## LaPdGeP (space group P4/nmm, tetragonal)
HSE06 results
electronic density of states near the Fermi level (within about 0.2 eV): 0.373 states/eV per atom

## Y8As4P3S (space group R-3m), neutral As-on-P antisite, 32-atom cell
r²SCAN results
electronic density of states near the Fermi level (within about 0.4 eV): 0.161 states/eV per atom

## HfPt8 (space group I4/mmm, tetragonal)
PBEsol results
electronic density of states near the Fermi level (within about 0.2 eV): 0.908 states/eV per atom
Voigt–Reuss–Hill shear modulus: 97.12 GPa
E_Hill: 260.3 GPa
elastic stiffness constant C11: 415.1 GPa
elastic stiffness constant C12: 173.1 GPa
elastic stiffness constant C13: 225.6 GPa

## In3AlP3As (space group Cm, monoclinic), neutral In_P defect (site 1 of 2), 32-atom cell, from the pure elements
SevenNet-l3i5 (machine-learned potential) results
energy of formation: 2.00 eV

## Y2Cu2Ga (space group Cmmm, orthorhombic), (1 0 0)-oriented surface, 8.1 Å film
SG4 results
electronic density of states near the Fermi level (within about 0.2 eV): 0.840 states/eV per atom

## Hf4ZrCN4 (space group I4mm, tetragonal), As_N defect (site 1 of 4), 1 in 20
SevenNet-0 (machine-learned potential) results
substitution energy E_sub: 4.56 eV

## LaBrI2 (space group P2_1/m, monoclinic)
HSE06 results
mean atomic volume: 37.1 Å³ per atom

## Hf2Zr7 (space group P-62m, hexagonal), Nb_Zr defect (11-fold site), 1 in 21
r²SCAN results
substitution energy E_sub: 0.46 eV

## tetragonal SiS2 (space group I-42d, tetragonal)
vdW-DF3-opt2 results
Voigt–Reuss–Hill shear modulus: 21.05 GPa
E_Hill: 51.57 GPa
elastic stiffness constant C11: 59.47 GPa
elastic stiffness constant C12: -0.72 GPa
elastic stiffness constant C13: 32.41 GPa
elastic stiffness constant C33: 55.14 GPa

## Hf2Co6B (space group Fm-3m, cubic), (1 1 1)-oriented surface, 17.2 Å film
r²SCAN results
electronic density of states near the Fermi level (within about 0.2 eV): 0.446 states/eV per atom
spin polarization ratio near the Fermi energy: -54.07 %
largest atomic spin magnetic moment: 1.303 Bohr magnetons

## Ca2GaAl (space group Cmcm, orthorhombic), neutral Ga_Al defect, 32-atom cell, from the pure elements
AM05 results
remark: doubtful: it includes the strain energy of another functional's geometry
energy of formation: -0.28 eV

## Sc6Zn5Si (space group Cmmm, orthorhombic), (0 1 0)-oriented surface, 21.0 Å film
r²SCAN results
electronic density of states near the Fermi level (within about 0.2 eV): 0.821 states/eV per atom